An O atom (bonded to 3 Ga; 2.45 Å from the defect) at an O vacancy holding one H (charge -1; as H on metal; the missing O was bonded to 4 Ga; nearest metals Ga at 1.4 Å, Ga at 1.8 Å, Ga at 2.3 Å, Ga at 2.5 Å and Ga at 3.3 Å) in amorphous In-Ga oxide (In:Ga = 1:5) was studied in LAK on r²SCAN geometries (remark: such values missed their lab check; a learned potential made the glass; it may ionize in a larger cell; metals trap two of the electrons, and in HSE06 such forms are almost never as stable as charge +1), where its NQCC C_Q for ¹⁷O equals 5.01 MHz.
An O atom (bonded to 2 In and 1 Ga; to 3 In without the defect; 2.10 Å from the defect) at an O vacancy (charge 0; the missing O was bonded to 2 In and 1 Ga; nearest metals In at 1.7 Å, In at 1.9 Å, Ga at 2.0 Å, In at 3.6 Å and In at 3.8 Å) in a-In-Ga-O (cation ratio In:Ga = 2:1) was studied in LAK on r²SCAN geometries (remark: such values missed their lab check; a learned potential made the glass), where its NQCC C_Q for ¹⁷O equals 3.65 MHz.
Within LAK on r²SCAN geometries, an O atom (bonded to 1 In and 2 Ga; 3.23 Å from the defect) (the lower in coupling of 2 such) at an O vacancy (charge 0; the missing O was bonded to 3 Ga; nearest metals Ga at 1.5 Å, Ga at 1.6 Å, Ga at 2.6 Å, In at 3.1 Å and Ga at 3.4 Å) in a-In-Ga-O (cation ratio In:Ga = 1:2) (remark: such values missed their lab check; a learned potential made the glass) is found to have a NQCC C_Q for ¹⁷O of 4.12 MHz.
An O atom (bonded to 4 In; 3.91 Å from the defect) at interstitial H (charge -1; as H on metal; nearest metals In at 1.9 Å, In at 2.0 Å, Zn at 2.3 Å, Zn at 2.8 Å and In at 3.2 Å) in amorphous InGaZnO_x (In/Ga/Zn molar ratio 3/1/2) was studied in LAK on r²SCAN geometries (remark: such values missed their lab check; a learned potential made the glass; usually not the lowest form at this charge), where its NQCC C_Q for ¹⁷O equals 4.09 MHz.
An O atom (bonded to 3 In and 1 Zn at 2.11 to 2.19 Å) in a-In-Zn-O (cation ratio In:Zn = 5:1) (defect-free, quenched sample 6) was studied in LAK on r²SCAN geometries (remark: such values missed their lab check; a learned potential made the glass), where its NQCC C_Q for ¹⁷O equals 1.22 MHz.
Within DFT-r2SCAN, an O atom (bonded to 2 In and 1 Zn; 2.88 Å from the defect) at an O vacancy (charge +2; the missing O was bonded to 2 Ga and 1 Zn; nearest metals Ga at 2.0 Å, Zn at 2.1 Å, Zn at 2.7 Å, Ga at 3.2 Å and Ga at 3.2 Å) in amorphous InGaZnO_x (In/Ga/Zn molar ratio 2/3/1) (remark: such values missed their lab check; a learned potential made the glass; includes a lasting rearrangement of the glass) is found to have a NQCC C_Q for ¹⁷O of 6.47 MHz and an electric field gradient asymmetry parameter of 0.65.
An O atom (bonded to 1 In, 1 Ga and 1 Zn; 3.08 Å from the defect) at an O vacancy (charge +2; the missing O was bonded to 2 In, 1 Ga and 1 Zn; nearest metals In at 2.1 Å, Ga at 2.4 Å, In at 2.7 Å, Zn at 2.7 Å and In at 3.5 Å) in amorphous InGaZnO_x (In/Ga/Zn molar ratio 2/1/1) was studied in LAK on r²SCAN geometries (remark: such values missed their lab check; a learned potential made the glass), where its NQCC C_Q for ¹⁷O equals 4.61 MHz.
Within LAK on r²SCAN geometries, an O atom (bonded to 2 Ga and 1 Zn; 3.41 Å from the defect) at an O vacancy (charge 0; the missing O was bonded to 2 Ga and 1 Zn; nearest metals Ga at 1.6 Å, Ga at 1.6 Å, Zn at 2.3 Å, Ga at 2.9 Å and Ga at 3.2 Å) in amorphous Ga-Zn oxide (Ga:Zn = 5:1) (remark: such values missed their lab check; a learned potential made the glass) is found to have a NQCC C_Q for ¹⁷O of 5.56 MHz.
Within LAK on r²SCAN geometries, an O atom (bonded to 1 Ga and 3 Zn; 3.21 Å from the defect) at interstitial H (charge -1; as H on metal; nearest metals Zn at 1.6 Å, Ga at 2.6 Å, Zn at 2.7 Å, Zn at 3.0 Å and Ga at 3.0 Å) in amorphous Ga-Zn oxide (Ga:Zn = 1:5) (remark: such values missed their lab check; a learned potential made the glass; usually not the lowest form at this charge; includes a lasting rearrangement of the glass) is found to have a NQCC C_Q for ¹⁷O of -1.47 MHz.
Within r²SCAN with semicore states, an O atom (bonded to 2 Ga and 1 Zn at 1.84 to 1.90 Å) in a-Ga-Zn-O (cation ratio Ga:Zn = 2:1) (defect-free, quenched sample 4) (remark: such values missed their lab check; a learned potential made the glass) is found to have a NQCC C_Q for ¹⁷O of 4.01 MHz.
An O atom (bonded to 2 Ga and 2 Zn; 3.29 Å from the defect) at an O vacancy holding one H (charge +1; as H on metal; the missing O was bonded to 2 Ga and 1 Zn; nearest metals Zn at 1.9 Å, Ga at 2.0 Å, Ga at 2.4 Å, Zn at 3.2 Å and Ga at 3.3 Å) in a-Ga-Zn-O (cation ratio Ga:Zn = 1:2) was studied in HSE06 on r²SCAN geometries (remark: such values missed their lab check; a learned potential made the glass; the sign means little, as η is near 1), where its NQCC C_Q for ¹⁷O equals 2.04 MHz.
An O atom (bonded to 3 In and 1 Zn; 3.72 Å from the defect) at an O vacancy (charge +2; the missing O was bonded to 3 In; nearest metals In at 2.1 Å, In at 2.5 Å, In at 2.8 Å, Zn at 3.0 Å and Zn at 3.3 Å) in a-In-Zn-O (cation ratio In:Zn = 2:1) was studied in DFT-r2SCAN (remark: such values missed their lab check; a learned potential made the glass; includes a lasting rearrangement of the glass), where its NQCC C_Q for ¹⁷O equals 3.46 MHz and its electric field gradient asymmetry parameter equals 0.55.
Within LAK on r²SCAN geometries, an O atom (bonded to 1 Ga and 2 Zn; 3.12 Å from the defect) at an O vacancy (charge 0; the missing O was bonded to 1 Ga and 2 Zn; nearest metals Ga at 1.5 Å, Zn at 1.6 Å, Zn at 1.7 Å, Zn at 3.5 Å and Zn at 3.6 Å) in a-Ga-Zn-O (cation ratio Ga:Zn = 1:1) (remark: such values missed their lab check; a learned potential made the glass) is found to have a NQCC C_Q for ¹⁷O of 4.02 MHz.
An O atom (bonded to 3 In; 2.60 Å from the defect) at interstitial H (charge +1; as a hydroxyl; nearest metals Zn at 2.3 Å, In at 2.4 Å, In at 2.6 Å, In at 2.7 Å and In at 3.5 Å) in amorphous InGaZnO_x (In/Ga/Zn molar ratio 3/2/1) was studied in LAK on r²SCAN geometries (remark: such values missed their lab check; a learned potential made the glass), where its NQCC C_Q for ¹⁷O equals 5.79 MHz.
An O atom (bonded to 1 In and 2 Ga; 3.90 Å from the defect) at an O vacancy with one H 3.5 Å away (charge -1; as H on metal; the missing O was bonded to 1 In and 3 Zn; the metals nearest to the vacant site are In at 1.6 Å, In at 1.8 Å, Zn at 2.0 Å, Zn at 3.6 Å and In at 3.9 Å) in amorphous InGaZnO4 (cooled at 270 K/ps) was studied in DFT-r2SCAN (remark: such values missed their lab check; a learned potential made the glass; metals trap two of the electrons, and in HSE06 such forms are almost never as stable as charge +1; includes a lasting rearrangement of the glass), where its NQCC C_Q for ¹⁷O equals 5.34 MHz and its electric field gradient asymmetry parameter equals 0.83.
Within HSE06 on r²SCAN geometries, an O atom (bonded to 1 In and 2 Ga; 2.88 Å from the defect) at interstitial H (charge -1; as H on metal; nearest metals Ga at 1.6 Å, Zn at 2.2 Å, Zn at 2.6 Å, Ga at 3.1 Å and Ga at 3.2 Å) in amorphous In-Ga-Zn oxide (In:Ga:Zn = 1:2:1) (remark: such values missed their lab check; a learned potential made the glass; usually not the lowest form at this charge; includes a lasting rearrangement of the glass) is found to have a NQCC C_Q for ¹⁷O of 6.13 MHz.
Within DFT-r2SCAN, an O atom (bonded to 3 Ga; 3.62 Å from the defect) at an O vacancy holding one H (charge +1; as H on metal; the missing O was bonded to 3 Ga; nearest metals Ga at 1.9 Å, Ga at 2.1 Å, Ga at 2.1 Å, Ga at 3.0 Å and Ga at 3.2 Å) in glassy Ga2O3 (remark: such values missed their lab check; a learned potential made the glass) is found to have a NQCC C_Q for ¹⁷O of 5.09 MHz and an electric field gradient asymmetry parameter of 0.21.
An O atom (bonded to 4 In; 3.20 Å from the defect) at an O vacancy holding one H (charge +1; as H on metal; the missing O was bonded to 2 In and 1 Ga; nearest metals Ga at 1.8 Å, In at 2.1 Å, In at 2.6 Å, In at 3.2 Å and In at 3.7 Å) in amorphous InGaZnO_x (In/Ga/Zn molar ratio 3/1/1) was studied in LAK on r²SCAN geometries (remark: such values missed their lab check; a learned potential made the glass), where its NQCC C_Q for ¹⁷O equals -1.65 MHz.
An O atom (bonded to 3 In and 1 Zn; 3.87 Å from the defect) at an O vacancy (charge +2; the missing O was bonded to 3 In and 1 Zn; nearest metals Zn at 2.1 Å, In at 2.5 Å, In at 2.6 Å, In at 2.8 Å and Zn at 3.1 Å) in amorphous InGaZnO_x (In/Ga/Zn molar ratio 5/1/3) was studied in DFT-r2SCAN (remark: such values missed their lab check; a learned potential made the glass; includes a lasting rearrangement of the glass), where its NQCC C_Q for ¹⁷O equals 1.14 MHz and its electric field gradient asymmetry parameter equals 0.86.
An O atom (bonded to 1 Ga and 3 Zn at 1.85 to 2.05 Å) in amorphous InGaZnO_x (In/Ga/Zn molar ratio 1/4/1) (defect-free, quenched sample 4) was studied in r²SCAN with semicore states (remark: such values missed their lab check; a learned potential made the glass; the sign means little, as η is near 1), where its NQCC C_Q for ¹⁷O equals -2.69 MHz.
An O atom (bonded to 3 In at 2.04 to 2.09 Å) in glassy In2O3 (defect-free, quenched sample 5) was studied in r²SCAN with semicore states (remark: such values missed their lab check; a learned potential made the glass), where its NQCC C_Q for ¹⁷O equals 4.91 MHz.
Within HSE06 on r²SCAN geometries, an O atom (bonded to 1 Ga and 2 Zn; 3.83 Å from the defect) at an O vacancy (charge 0; the missing O was bonded to 1 Ga and 3 Zn; nearest metals Zn at 1.5 Å, Ga at 2.2 Å, Zn at 2.4 Å, Zn at 2.6 Å and Ga at 3.1 Å) in amorphous InGaZnO_x (In/Ga/Zn molar ratio 1/3/6) (remark: such values missed their lab check; a learned potential made the glass; it may ionize in a larger cell; the sign means little, as η is near 1) is found to have a NQCC C_Q for ¹⁷O of -4.98 MHz.
Within LAK on r²SCAN geometries, an O atom (bonded to 2 In and 2 Zn; 2.95 Å from the defect) at interstitial H (charge -1; as H on metal; nearest metals Zn at 1.6 Å, In at 2.2 Å, Zn at 2.4 Å, Zn at 3.1 Å and In at 3.3 Å) in a-In-Zn-O (cation ratio In:Zn = 1:2) (remark: such values missed their lab check; a learned potential made the glass; usually not the lowest form at this charge) is found to have a NQCC C_Q for ¹⁷O of -2.44 MHz.
Within HSE06 on r²SCAN geometries, an O atom (bonded to 3 In and 1 Zn; 3.13 Å from the defect) at an O vacancy (charge +2; the missing O was bonded to 4 In; nearest metals In at 2.0 Å, In at 2.2 Å, In at 2.3 Å, In at 2.3 Å and Ga at 3.4 Å) in amorphous In-Ga-Zn oxide (In:Ga:Zn = 10:1:1) (remark: such values missed their lab check; a learned potential made the glass) is found to have a NQCC C_Q for ¹⁷O of -1.58 MHz.
An O atom (neighbours Ga at 2.00 Å (which has 5 O), Zn at 2.01 Å (4 O), In at 2.06 Å (4 O), Zn at 2.06 Å (4 O); 1.72 Å from the defect) at an O vacancy (charge +2; the missing O was bonded to 2 In and 2 Zn; nearest metals Zn at 2.2 Å, In at 2.2 Å, Zn at 2.6 Å, In at 2.6 Å and Ga at 3.3 Å) in amorphous In-Ga-Zn oxide (In:Ga:Zn = 5:1:6) was studied in LAK on r²SCAN geometries (remark: such values missed their lab check; a learned potential made the glass; the sign means little, as η is near 1), where its NQCC C_Q for ¹⁷O equals 2.16 MHz and its electric field gradient asymmetry parameter equals 0.82.
An O atom (bonded to 4 Zn; 3.82 Å from the defect) at interstitial H (charge -1; as a hydroxyl; nearest metals Zn at 2.3 Å, Zn at 2.5 Å, Zn at 2.5 Å, Zn at 2.5 Å and In at 2.8 Å) in amorphous In-Zn oxide (In:Zn = 1:5) was studied in LAK on r²SCAN geometries (remark: such values missed their lab check; a learned potential made the glass; it may ionize in a larger cell; metals trap two of the electrons, and in HSE06 such forms are almost never as stable as charge +1; includes a lasting rearrangement of the glass), where its NQCC C_Q for ¹⁷O equals -1.91 MHz.
An O atom (bonded to 1 In and 2 Ga; 3.02 Å from the defect) at an O vacancy with one H 3.2 Å away (charge -1; as H on metal; the missing O was bonded to 1 In and 2 Ga; the metals nearest to the vacant site are In at 1.7 Å, Ga at 1.7 Å, Ga at 2.2 Å, Ga at 2.6 Å and Ga at 3.5 Å) in a-In-Ga-O (cation ratio In:Ga = 1:1) was studied in LAK on r²SCAN geometries (remark: such values missed their lab check; a learned potential made the glass; metals trap two of the electrons, and in HSE06 such forms are almost never as stable as charge +1; includes a lasting rearrangement of the glass), where its NQCC C_Q for ¹⁷O equals 4.80 MHz.
An O atom (bonded to 3 In; 2.62 Å from the defect) at interstitial H (charge -1; as H on metal; nearest metals In at 1.7 Å, In at 2.0 Å, In at 3.0 Å, In at 3.3 Å and In at 3.4 Å) in amorphous In-Ga oxide (In:Ga = 3:1) was studied in HSE06 on r²SCAN geometries (remark: such values missed their lab check; a learned potential made the glass; usually not the lowest form at this charge), where its NQCC C_Q for ¹⁷O equals 5.25 MHz.